DFT results

Compound  System  Functional  Result
aqueous [Ca(C2H4O7P2)(H2O)4]²⁻ ion  distorted pentagonal bipyramidal, singlet, ligand bound by 3 phosphoryl O, protonated at alcohol O; ligand, in any protonation state: 1-hydroxyethane-1,1-diphosphonate  ωB97M-V/SMD//B3LYP-D4 with no outer waters  q_IAO(Ca) 1.75 e; intrinsic atomic orbital charge on the 1-hydroxyethane-1,1-diphosphonate ligand -3.68 e; mean q_IAO per H₂O ligand -0.02 e; partial charge on the most positive H atom from intrinsic atomic orbital analysis 0.428 e
neutral complex [CaF(OH)(H2O)6] in water  distorted square antiprismatic, singlet  ωB97M-V/SMD//B3LYP-D4 with no outer waters  q_IAO(Ca) 1.78 e; intrinsic atomic orbital (IAO) partial charge of the F ligand -0.84 e; mean q_IAO per H₂O ligand -0.03 e; hydroxo ligand charge q(OH) from IAO population analysis -0.73 e; partial charge on the most positive H atom from intrinsic atomic orbital analysis 0.424 e
[Ca(C6H5O7)(H2O)5]− in water  dodecahedral, singlet, ligand bound by 1 alcohol OH and 2 carboxyl O, protonated at coordinated alcohol O; ligand, in any protonation state: citrate  ωB97M-V/SMD//B3LYP-D4 with no outer waters  q_IAO(Ca) 1.75 e; intrinsic atomic orbital charge on the citrate ligand -2.78 e; mean q_IAO per H₂O ligand 0.01 e; partial charge on the most positive H atom from intrinsic atomic orbital analysis 0.424 e
neutral complex [Ca(C2H6O7P2)(H2O)5] in water  capped trigonal prismatic, singlet, ligand bound by 2 phosphoryl O, protonated at alcohol O and phosphoryl O ×2; ligand, in any protonation state: 1-hydroxyethane-1,1-diphosphonate  ωB97M-V/SMD//B3LYP-D4 with no outer waters  q_IAO(Ca) 1.75 e; intrinsic atomic orbital charge on the 1-hydroxyethane-1,1-diphosphonate ligand -1.89 e; mean q_IAO per H₂O ligand 0.03 e; partial charge on the most positive H atom from intrinsic atomic orbital analysis 0.432 e
neutral complex [Ca(C6H4O2)(H2O)6] in water  capped octahedral, singlet, ligand bound by 1 phenolic O; ligand, in any protonation state: catecholate  ωB97M-V/SMD//B3LYP-D4 with no outer waters  q_IAO(Ca) 1.77 e; intrinsic atomic orbital charge on the catecholate ligand -1.59 e; mean q_IAO per H₂O ligand -0.03 e; partial charge on the most positive H atom from intrinsic atomic orbital analysis 0.428 e